DFT results

the aqueous conversion of [LaCl2(OH)(H2O)4] (distorted pentagonal bipyramidal, singlet) to [LaCl2(OH)(H2O)6] (tricapped trigonal prismatic, singlet), balanced by liquid water / ωB97M-V/SMD//B3LYP-D4 with no outer waters (remark: not checked against measurements) / standard ΔG at 25 °C: 12.6 kJ/mol
aqueous conversion of [La(C2H3O2)2(H2O)5]⁺ (distorted capped square antiprismatic, singlet, ligand bound by 4 carboxyl O) to [La(C2H3O2)2(H2O)7]⁺ (capped square antiprismatic, singlet, ligand bound by 2 carboxyl O), balanced by liquid water; ligand, in any protonation state: acetate / ωB97M-V/SMD//B3LYP-D4 with no outer waters (remark: not checked against measurements) / standard ΔG at 25 °C: 18.4 kJ/mol
aqueous conversion of [Pb(CH2N5)(OH)(H2O)3] (roughly square pyramidal, singlet, ligand bound by 1 ring N) to [Pb(CH2N5)(OH)(H2O)] (trigonal pyramidal, singlet, ligand bound by 1 ring N), balanced by liquid water; ligand, in any protonation state: 5-aminotetrazolate / ωB97M-V/SMD//B3LYP-D4 with no outer waters (remark: not checked against measurements) / standard ΔG at 25 °C: -13.0 kJ/mol
aqueous conversion of [Ce(H2NSO3)(H2O)8]²⁺ (tricapped trigonal prismatic, doublet, ligand bound by 1 sulfuryl O) to [Ce(H2NSO3)(H2O)7]²⁺ (dodecahedral, doublet, ligand bound by 1 sulfuryl O), balanced by liquid water; ligand, in any protonation state: sulfamate / r2SCAN-D4/SMD//B3LYP-D4 with no outer waters (remark: not checked against measurements; Ce's f orbital was held fixed, which can move it by several kJ/mol) / standard ΔG at 25 °C: 2.0 kJ/mol
aqueous conversion of [WO3(C2H4NO2)2]²⁻ (distorted octahedral, singlet, ligand bound by 2 amine N and 1 carboxyl O) to [WO2(C2H4NO2)2(OH)2]²⁻ (octahedral, singlet, ligand bound by 2 amine N), balanced by liquid water; ligand, in any protonation state: glycinate / r2SCAN-D4/SMD//B3LYP-D4 with no outer waters (remark: not checked against measurements) / standard ΔG at 25 °C: 27.3 kJ/mol
aqueous conversion of [Sc(C10H12N2O8)(H2O)]⁻ (distorted pentagonal bipyramidal, singlet, ligand bound by 2 amine N and 4 carboxyl O) to [Sc(C10H12N2O8)(H2O)2]⁻ (dodecahedral, singlet, ligand bound by 2 amine N and 4 carboxyl O), balanced by liquid water; ligand, in any protonation state: ethylenediaminetetraacetate / ωB97M-V/SMD//B3LYP-D4 with no outer waters (remark: not checked against measurements) / standard ΔG at 25 °C: 5.7 kJ/mol
aqueous conversion of [Ce(P2O7)(H2O)6]⁻ (square antiprismatic, doublet, ligand bound by 2 phosphoryl O) to [Ce(P2O7)(H2O)5]⁻ (capped octahedral, doublet, ligand bound by 2 phosphoryl O), balanced by liquid water; ligand, in any protonation state: pyrophosphate / r2SCAN-D4/SMD//B3LYP-D4 with no outer waters (remark: not checked against measurements; Ce's f orbital was held fixed, which can move it by several kJ/mol) / standard ΔG at 25 °C: 3.3 kJ/mol
aqueous conversion of [Zr(C6H4NO2)(OH)3(H2O)] (distorted octahedral, singlet, ligand bound by 1 carboxyl O and 1 ring N) to [Zr(C6H4NO2)(OH)3] (trigonal bipyramidal, singlet, ligand bound by 1 carboxyl O and 1 ring N), balanced by liquid water; ligand, in any protonation state: picolinate / PBE0-D3(BJ)/SMD//B3LYP-D4 with no outer waters (remark: not checked against measurements) / standard ΔG at 25 °C: 14.7 kJ/mol